Computed values

## RbSr₃SbO₆ (space group No. 167)
r2SCAN meta-GGA results
average volume per atom: 16 Å^3/atom

## Rh₂IrPt₄Cu₂ (space group No. 71)
r2SCAN+rVV10 results
ΔEf: -0.1 eV atom⁻¹

## RhTe₂ (space group No. 12)
PET-OMAD results
isochoric thermal pressure coefficient γV (ML potential, 300 K): 2.80 MPa/K

## LaPdSb₂ (space group No. 129)
GGA-PBEsol results
average volume per atom: 25 Å^3/atom

## α-UO₃ (space group No. 164)
r2SCAN+rVV10 results
net magnetic moment μ: 0.0 μ_B/atom

## Na3Cu4S4 (space group P2/m)
GGA-PBEsol results
ΔEf: -0.6 eV atom⁻¹

## VSiAs (space group No. 129)
r2SCAN meta-GGA results
computed energy gap: 0.0 eV

## umangite (Cu₃Se₂), wavelength: 633, thickness: 200
r2SCAN meta-GGA results
b*: -9
CIE 1976 a,b chroma: 9
α_sol (flat surface): 66 %
T_vis (daylight, 200 nm thick film): 3 %
hyperbolic bandwidth: 0.00 eV
polarization contrast in reflectance at 633 nm: 5 points

## ScHfAl₃C₄ (space group No. 186)
r2SCAN meta-GGA results
mass per unit volume: 5.50 g/cc
E_compound − E_competing phases: 40 meV per atom
energy of cohesion: 6.32 eV atom⁻¹
DOS at the Fermi level: 0.08 per eV per atom

## Bi₂GaReO₈ (space group No. 6)
r2SCAN meta-GGA results
high-frequency dielectric constant: 4.26
frequency of the lowest-lying optic mode at the zone centre: 40 cm-1
frequency of the highest optical mode at the Γ point (LO–TO splitting included): 978 cm-1

## RhPdH₂ (space group No. 129)
GGA-PBEsol results
mass per unit volume: 10.68 g/cc
DOS at the Fermi level: 0.76 per eV per atom

## perovskite-type LaRh₃B
time-dependent r2SCAN results
TDDFT principal electron energy-loss peak position: 29.7 eV

## AgAuS (space group No. 63)
r2SCAN meta-GGA results
high-frequency dielectric constant: 8.79
frequency of the lowest-lying optic mode at the zone centre: 12 cm-1
frequency of the highest optical mode at the Γ point (LO–TO splitting included): 348 cm-1

## BiBr (space group No. 63)
r2SCAN+rVV10 results
mass per unit volume: 6.80 g/cc
E_compound − E_competing phases: 87 meV per atom
energy of cohesion: 2.47 eV atom⁻¹
DOS at the Fermi level: 0.04 per eV per atom

## CaPb₃F₈ (space group No. 221)
r2SCAN meta-GGA results
pressure derivative of the highest zone-centre vibrational frequency: 5.25 cm⁻¹ per GPa
Grüneisen constant of the highest-wavenumber vibration at the Brillouin zone centre: 1.18
dω/dP of the highest Raman-active mode: 5.25 cm⁻¹ per GPa
minimum Grüneisen parameter of zone-center modes above 50 cm⁻¹: 1.18
bulk modulus under hydrostatic pressure: 79 GPa
ω_max(Γ) without LO-TO splitting: 351 cm-1

## HfSeIBr (space group No. 62)
r2SCAN+rVV10 results
ΔEf: -1.4 eV atom⁻¹